{"formula": "hexagonal TaN", "sg": "P6̄m2, No. 187", "case": "freestanding (0001) thin film (t = 0.72 nm), conduction along [112̄0] at 300 K, ordered array of 6.7 oxygen adatoms per nm² on the upper face of 5 atomic layers ending in tantalum on both sides", "xc": "RPBE on rescaled r2SCAN geometries", "remark": "not checked against measurements; a slightly lower magnetic state may exist; for the clean film: functionals differ widely on its moments", "ballistic conductance normalized to the clean-film value in the same crystallographic direction": 0.931}
{"formula": "cubic HfN", "sg": "Fm3̄m, No. 225", "case": "diffusion of interstitial Au", "xc": "r²SCAN", "Bader charge of Au in the lowest-energy configuration [e]": -1.34, "magnetic moment of the gold atom in the minimum-energy configuration [Bohr magnetons]": 0.0, "ground-state relaxation volume [Å^3]": 29.8, "minimum Au-N distance in the ground state [Å]": 2.05, "minimum Au-Hf distance in the ground state [Å]": 2.45}
{"formula": "RuO₄ on a free-standing MoS₂ monolayer", "case": "adsorbed without dissociation, 0.72/nm²", "xc": "r2SCAN+rVV10", "remark": "not checked against measurements", "electronic adsorption energy ΔE_ads, exothermic negative [eV]": -0.39}
{"formula": "a-InGaZnO₄ cooled at a rate of 270 × 10¹² K/s", "case": "O atom (neighbours Zn at 1.84 Å (which has 3 O), Ga at 1.89 Å (5 O), Zn at 1.92 Å (4 O)), undefected host, quenched structure no. 2, broadening width 1 eV, energies corrected to reproduce the experimental peak in ZnO", "xc": "r2SCAN with a full core hole", "remark": "not checked against measurements; a learned potential made the glass", "σ_peak (O K-edge absorption, 1st of 4 peaks) [Mb]": 0.98, "cross section at the 2nd of 4 maxima in the O K-edge NEXAFS [Mb]": 0.53, "O K-edge XANES peak cross-section (peak 3 of 4) [Mb]": 0.62, "σ_abs at the 4th of 4 O K-edge maxima [Mb]": 0.60}
{"formula": "H-covered Si(001)-2×1", "case": "reaction SiCl2(g) + H* → SiHCl2* (insertion in a surface bond) at a surface Ge atom next to Ge, 2.36 nm² cell", "xc": "transition-state theory on HSE06-D3(BJ)//r2SCAN+rVV10", "remark": "not checked against measurements", "log₁₀ of the rate of crossing the barrier from the gas, per free site, in s⁻¹, at p = 1 Torr and T = 400 °C": 2.4, "log₁₀ of the rate of crossing the barrier from the gas, per free site, in s⁻¹, at p = 1 Torr and T = 600 °C": 2.3, "log₁₀ of the rate of crossing the barrier from the gas, per free site, in s⁻¹, at p = 1 Torr and T = 800 °C": 2.2, "log₁₀ of the rate of crossing the barrier from the gas, per free site, in s⁻¹, at p = 1 Torr and T = 1000 °C": 2.2, "log10[k(400 °C)/s⁻¹], starting from the adsorbed state": 8.4, "log10[k(600 °C)/s⁻¹], starting from the adsorbed state": 9.4}
{"formula": "CuAu-ordered Ga₀.₅Al₀.₅As", "case": "B_{Ga}, ordered alloy", "xc": "HSE06", "stable dopant charge state q (the only one) [e]": 0.00}
{"formula": "β-Si3N4", "sg": "P63/m", "case": "B on Si's site, charge 0, spin 1/2, about Cs symmetry, nucleus: Si with 4 N at 1.73 to 1.76 Å, 3.25 Å from the atom with the most spin, mean of 2 alike", "xc": "DD-PBE0 on HSE06 geometries", "remark": "the isotropic part lacks core polarization", "isotropic hyperfine interaction with the ²⁹Si nucleus [MHz]": 4.36, "²⁹Si anisotropic HFCC A_aniso (A∥ = A_iso + 2A_aniso) [MHz]": -0.52}
{"formula": "OH-terminated amorphous HfO₂ (6.7 OH nm⁻²)", "case": "reaction O-H* + Ru(tmm)(CO)3 → O-Ru(CO)3(tmm·H)* (Ru(tmm)(CO)3 = tricarbonyl(trimethylenemethane)ruthenium) at a full inhibitor layer of acetylacetone (enol) (bound by Hacac + OH* → C5H7O2* + H2O; 3.3 per nm²), 1.19 nm² surface unit cell", "xc": "ωB97M-V//r2SCAN+rVV10", "remark": "not checked against measurements; a higher saddle may lie on the way; a surface atom is drawn up, over an unknown barrier; an unconfirmed saddle; one patch of a glass that a learned potential made", "saddle-point energy relative to the isolated reactants [eV]": 2.95, "barrier height measured from the adsorbed state [eV]": 3.57, "ΔE_TS, inhibited minus uninhibited surface, each at its best site [eV]": 2.40}
{"formula": "cubic Zr₃Al", "sg": "Pm3̄m, No. 221", "case": "V_Zr–V_Al complex", "xc": "r²SCAN", "remark": "this method missed its lab check on diffusion in compounds; a lower path may exist", "migration energy barrier [eV]": 1.85, "diffusion activation energy Q, E_f + E_m, stoichiometric composition at 300 °C [eV]": 6.20}
{"formula": "otherwise H-terminated Ge(110)", "case": "reaction Br* + H* → HBr(g) (recombinative desorption) at two bonded surface atoms (Ge-Br and Sn-H), surface cell area 1.36 nm²", "xc": "r2SCAN+rVV10", "zero-point correction to the activation barrier [eV]": -0.08, "zero-point correction to ΔE_rxn, to the separated products [eV]": -0.05}
{"formula": "TiHNCl(ads) → TiHN(ads) + Cl(ads) on TiN(100) with mixed N/Ti termination", "xc": "harmonic transition-state theory on r2SCAN+rVV10//rev-vdW-DF2", "remark": "the same calculation in rev-vdW-DF2 missed its lab check on barriers", "log10 k_f(200 °C) in s⁻¹": -2.6, "log10 k_f(300 °C) in s⁻¹": 0.1, "log10 k_f(400 °C) in s⁻¹": 2.0, "lg(k_rev/s⁻¹) at 300 °C, site-normalised, unit coverages": 11.2}
{"formula": "cubic Al₃Sc", "sg": "Pm3̄m, No. 221", "case": "freestanding (110) thin film (t = 0.72 nm), 5 atomic layers thick, Al-terminated top and bottom, top side covered with 4.2 ordered O adatoms per nm², current in the [001] direction at 300 K, site-projected within atomic spheres", "xc": "r²SCAN", "ballistic conductance projected onto the O adsorbate, normalized to the total [%]": 4.4, "fraction of the ballistic conductance carried by layer 1 from the top (Al) [%]": 8.1, "layer-resolved ballistic conductance fraction (layer 2 from the top, mixed Al–Sc plane) [%]": 27.6, "fraction of the ballistic conductance carried by layer 3 from the top (Al) [%]": 7.7, "layer-resolved ballistic conductance fraction (layer 4 from the top, mixed Al–Sc plane) [%]": 40.6, "fraction of the ballistic conductance carried by layer 5 from the top (Al) [%]": 11.5}
{"formula": "GaN(0001), with three F for every four top Ga atoms", "case": "reaction Ga* + F* + Al(CH3)3(g) → Ga(CH3)* + AlF(CH3)2(g) at a top Ga atom (originally bonded to 3 N and 3 F), surface unit cell of 1.40 nm²", "xc": "r2SCAN+rVV10", "remark": "not checked against measurements; the polar slab has an unscreened field", "ΔE of ligand uptake [eV]": -1.15}
{"formula": "In-Ga-Zn oxide (amorphous, 4:2:3 metal atomic ratio)", "case": "Ga atom (bonded to 4 O; to 5 O without the defect; 2.27 Å from the defect) at an O vacancy (charge +2; the missing O was bonded to 2 In and 2 Ga; nearest metals Ga at 2.3 Å, In at 2.3 Å, Ga at 2.6 Å, In at 2.6 Å and In at 3.4 Å)", "xc": "r²SCAN", "remark": "not checked against measurements; a learned potential made the glass; without the cell's charged background, about 0.2 eV higher per unit of positive charge; with the core hole its sign may differ", "Ga 1s BE shift (initial state only) vs. mean Ga BE of the defect-free film [eV]": 0.29, "initial-state contribution to the Ga 1s binding energy shift, referenced to the same atom with no defect present [eV]": 0.29}
{"formula": "R3m InGaZnO₄ with Zr substituted for 6.25% of the Zn atoms (7.7×10²⁰ cm⁻³)", "case": "Ga and Zn ordered into separate layers, periodic impurities in the neutral charge state, lattice vectors from r2SCAN before doping, SOC off", "xc": "LAK on r2SCAN geometries", "remark": "not checked against measurements", "center of gravity of the zirconium d level in the conduction band referenced to the valence band maximum [eV]": 4.82, "energy above the valence band edge of the bottom of the conduction-band Zr d level [eV]": 4.65, "maximum energy of the Zr d band within the conduction band (VBM = 0) [eV]": 5.04, "occupied fraction of the conduction-band zirconium d level [%]": 0.0, "dopant (Zr) contribution to the Zr d level within the conduction band (CB) [%]": 58}
{"formula": "NiCl* dissociation to Ni* and Cl* on the Ni(111) surface", "xc": "r2SCAN+rVV10//rev-vdW-DF2", "remark": "the same calculation in rev-vdW-DF2 missed its lab check", "activation energy from the adsorbed reactant [eV]": 0.14}